Computed values

| Crystal | Symmetry | System | Theory | Remark | Result |
|---|---|---|---|---|---|
| ordered CsSbS₀.₅Se₁.₅ | P1 | - | LAK | - | formation energy -0.84 eV per atom |
| KOsF6 | R-3 | - | r2SCAN+SOC | - | magnetic moment 0.37 μB per atom |
| LaCuGa₃ | Fmm2 | - | SG4 | - | density of states within about 0.4 eV of the Fermi level 0.316 states/eV per atom |
| rubidium hydrosulfide | I4/m | on the lattice of CsHS | DFT (PBEsol) | without LO-TO splitting | highest zone-center phonon 2364 cm⁻¹ |
| ZrNbN2 | P4/mmm | +1.12% shear strain between [110] and [001] | r2SCAN meta-GGA | - | computed band gap 0.00 eV |
| BiSbS2Br2 | P-1 | - | DFT-LDA | - | electron effective mass 0.27 electron masses |
| BiInSb₂Te₆ | R3m | - | rVV10 | without LO-TO splitting | highest zone-center phonon 152 cm⁻¹ |
| IrZn₂ | Fm3̄m | - | r2SCAN meta-GGA | - | mean distance to the nearest neighbour 2.526 Å; lattice constant a 5.835 Å; mean distance from the Zn site to its 4 nearest neighbours 2.526 Å |